Simulation summary

compound, space group, case, functional, remark, result
"O_i defect in amorphous In-Zn oxide, cation ratio In:Zn = 1:3", -, mean across sites, HISS, "a learned potential made the glass; not checked against measurements, and a related check on crystals missed", trap depth Ec − Et (0/2-) 0.97 eV; trap level Et − Ev (0/2-) 1.97 eV
isolated neutral Co–W diatomic system, -, "collision: head-on, energy: CM frame, electronic state: lowest found", scalar-relativistic CCSD(T), not checked against measurements, minimum internuclear distance at a collision energy of 300 eV 0.845 Å
rutile GeO2, P42/mnm, "F migration by the vacancy mechanism, path: the lowest for long-range travel along one line, on O's site, paired with a vacancy of O, charge +3", HSE06, the pair may not be bound; not checked against measurements, diffusion barrier 1.75 eV
Ca₂ZrO₄ member of the Ruddlesden-Popper homologous series, -, "(001)-oriented film, -2% in-plane biaxial strain, Pbca phase", r²SCAN+rVV10, not checked against measurements, avg. bond distance for Ca 2.335 Å; minimum Ca bond distance d_min 2.250 Å; ECoN(Ca) 5; largest deviation of Ca from its ideal lattice site 0.33 Å; avg. bond distance for Zr 2.086 Å; minimum Zr bond distance d_min 2.078 Å
"CHNC/IrSi(011), Si-terminated, axes b < a < c", -, -, rev-vdW-DF2, -, nearest-neighbour C_ads–Ir_surf distance 1.97 Å; nearest-neighbour C_ads–Si_surf distance 1.89 Å; longest C-N bond length in the adsorbate 1.32 Å; intramolecular C–H bond length of the adsorbed species 1.10 Å
beta-Ga₂O₃, -, "C-on-O substitution, charge +4, at a 4-fold site of Ga and a 3-fold site of O, C1 symmetry, local vibrational mode: the 3rd highest of 3 found about its light atoms, mostly of atoms other than the defect's C", r2SCAN, "its lab check passed, but had no case like this; further local modes may be missing", "harmonic frequency 1075 cm⁻¹; harmonic mode frequency ω (80-site supercell, Brillouin zone sampled at one point) 1073 cm⁻¹"
Ru(acac)2(CO)2 adsorbed on Al-terminated RuAl(100), -, acac: acetylacetonate, r²SCAN+rVV10//rev-vdW-DF2, the same calculation in rev-vdW-DF2 missed its lab check on binding energies, "harmonic ΔG_ads at 200 °C, 10 Pa -2.16 eV; harmonic ΔG_ads at 300 °C, 10 Pa -1.78 eV; harmonic ΔG_ads at 400 °C, 10 Pa -1.41 eV"
amorphous HfO2 with 6.7 OH per nm², -, "Cl atom (in ClF, which has no bond to the surface; bonded to F) of reacted ClF3 (split into ClF (with no bond to the surface) and 2 × F (on Hf)), coverage 0.84 per nm²", PBEsol ΔSCF on r²SCAN+rVV10 geometries, "its lab check passed, but had no case like this; one small patch, and a learned potential made the glass; other products may be lower; less sure, as electrons probably drifted into a level that the hole pulls down", "Cl 2p3/2 binding energy (referenced to the vacuum level of the adsorbate-free surface, calibrated to one measured line) 204.83 eV"
gaseous RhF5, -, name: rhodium pentafluoride, ωB97X-D3(BJ), -, shortest central atom–ligand distance d(Rh–F) 1.791 Å; longest Rh(center)–F(ligand) distance 1.847 Å; F-Rh-F bond angle (min.) 90 °; largest F–Rh–F bond angle 177 °
amorphous InGaZnO4 (cooled at 3 K/ps), -, "Ga atom (bonded to 4 O; 2.71 Å from the defect) at interstitial H (charge -1; as H on metal; nearest metals Zn at 1.6 Å, Zn at 1.7 Å, Ga at 2.7 Å, In at 2.9 Å and In at 3.3 Å)", r2SCAN, "not checked against measurements; a learned potential made the glass; usually not the lowest form at this charge; without the cell's charged background, about 0.2 eV higher per unit of positive charge; with the core hole its sign may differ", initial-state chemical shift of the Ga 1s binding energy from its mean in the defect-free film -0.28 eV; initial-state Ga 1s core-level binding energy shift relative to the same atom in the defect-free structure -0.15 eV
Si(100)-(2×1) with the dangling bond of every dimer atom saturated by one H, -, "surface Si atom (bonded to 3 Si, and to N of the adsorbate; 1.2 Å below the adsorbate-free surface's top heavy atom) beside reacted NF3 (split into FN (on Si) and 2 × F (on Si)), θ = 0.85 nm⁻²", r²SCAN on r²SCAN+rVV10 geometries, other products may be lower, "ground-state Bader charge of Si 0.69 e; Bader charge on core-ionised Si, counting the hole's positive charge -0.40 e"
amorphous In-Zn mixed oxide with a molar In-to-Zn ratio of 1:5, -, "Zn atom (bonded to 4 O; 3.38 Å from the defect) at an O vacancy (charge 0; the missing O was bonded to 3 In; nearest metals In at 1.8 Å, In at 1.9 Å, In at 2.3 Å, Zn at 3.1 Å and Zn at 3.2 Å)", HSE06 on r²SCAN geometries, such values missed their lab check; a learned potential made the glass, ⁶⁷Zn NQCC (C_Q) 26.1 MHz